First-principles data

According to HSE, vanadium (V, which isn't a vacancy) on Si's site in β-Si3N4 in P63/m (in its lowest form at each charge) (remark: not checked against measurements) has an acceptor ionization energy (0/-1) of 2.72 eV, a dε(0/-1)/dP, referenced to the VBM of 18 meV/GPa and a pressure coefficient of the depth of the (0/-1) charge transition level below the conduction band edge of -4 meV/GPa.
According to r2SCAN+rVV10, a gain peak (mostly the C-H stretch of CH3 bonded to N; the 4th highest in wavenumber of 4 such) in the infrared difference spectrum (after less before, reacting groups only, field normal to the surface, 20 cm-1 line width) of the step Hf(NMe2)4 → Hf(NMe2)3* + NMe2* on bare Ru(0001) (1.0 nm² cell) (remark: such values missed their lab check in r2SCAN+rVV10; the product may have lower forms) has a harmonic frequency ω of 2784 cm-1.